Ta₂CTeS [P3m1, No. 156] by r2SCAN+rVV10 → intensity reflection coefficient at 450 nm 33 %, intensity reflection coefficient at 550 nm 51 %, intensity reflection coefficient at 633 nm 42 %, intensity reflection coefficient at 650 nm 43 %
Y₂ScIr₄Ga₃ intermetallic [P4̄m2, No. 115] by r2SCAN → intensity reflection coefficient at 450 nm 51 %, intensity reflection coefficient at 550 nm 48 %, intensity reflection coefficient at 633 nm 50 %, intensity reflection coefficient at 650 nm 50 %
TaCo₂Rh intermetallic [P4/mmm, No. 123] by r2SCAN → intensity reflection coefficient at 450 nm 64 %, intensity reflection coefficient at 550 nm 62 %, intensity reflection coefficient at 633 nm 62 %, intensity reflection coefficient at 650 nm 61 %
YRh₃P (yttrium rhodium phosphide) [I4mm, No. 107] by r2SCAN → intensity reflection coefficient at 450 nm 58 %, intensity reflection coefficient at 550 nm 55 %, intensity reflection coefficient at 633 nm 55 %, intensity reflection coefficient at 650 nm 56 %